Calculated properties

B2GP-PLYP-D3(BJ)//ωB97X-D3(BJ) gives the ion-pair process e⁻ + Co(CF<sub>3</sub>)(CO)<sub>4</sub> → [Co(CF<sub>3</sub>)(CO)<sub>3</sub>]⁻ + [CO]⁺ + e⁻ (gas phase) (remark: not checked against measurements; the double hybrid and the other functionals disagree; spin-contaminated) a thermodynamic threshold (T = 0 K) of 14.44 eV.

ωB97M-V//ωB97X-D3(BJ) gives the gas-phase dissociative ionization e⁻ + Cr(CO)4(NCMe) → Cr(CO)3(NCMe) + CO⁺ + 2 e⁻ (NCMe: acetonitrile) (remark: not checked against measurements) a thermodynamic threshold (T = 0 K) of 15.38 eV.

B2GP-PLYP-D3(BJ)//ωB97X-D3(BJ) predicts that the gas-phase ion-pair formation e⁻ + WO2(NMe2) → WO2⁻ + NMe2⁺ (rearranged) + e⁻ (remark: not checked against measurements; spin-contaminated) has a thermodynamic threshold (T = 0 K) of 8.21 eV.

CCSD(T)//ωB97X-D3(BJ) predicts that the gas-phase dissociative electron attachment e⁻ + CoCl2(OMe2) → CoCl(OMe2)⁻ (as loosely held pieces) + Cl (remark: not checked against measurements) has a thermodynamic threshold (T = 0 K) of 3.57 eV.

CCSD(T)//ωB97X-D3(BJ) predicts that the gas-phase dissociative ionization e⁻ + InMe(OSiMe3) → InMe⁺ + OSiMe3 + 2 e⁻ (remark: not checked against measurements) has a thermodynamic threshold (T = 0 K) of 10.16 eV.

B2GP-PLYP-D3(BJ)//ωB97X-D3(BJ) predicts that the gas-phase dissociative electron attachment e⁻ + CrO2(OiPr)2 → CrO2(OiPr)⁻ + OiPr (remark: not checked against measurements; the double hybrid and the other functionals disagree) has a thermodynamic threshold (T = 0 K) of 2.37 eV.

r²SCAN-D4//ωB97X-D3(BJ) gives the gas-phase dissociative ionization e⁻ + MnCp(CO)2(NH3) → MnCp(CO)(NH3) + CO⁺ + 2 e⁻ (remark: not checked against measurements; the double hybrid and the other functionals disagree; a ground state's spin is unsure) a thermodynamic threshold (T = 0 K) of 15.90 eV.

PBE0-D3(BJ)//ωB97X-D3(BJ) predicts that the gas-phase dissociative ionization e⁻ + Ni(OH)(iPr-amd) → Ni(OH) + iPr-amd⁺ (rearranged) + 2 e⁻ (iPr-amd: N,N'-diisopropylacetamidinato) (remark: not checked against measurements) has a thermodynamic threshold (T = 0 K) of 9.34 eV.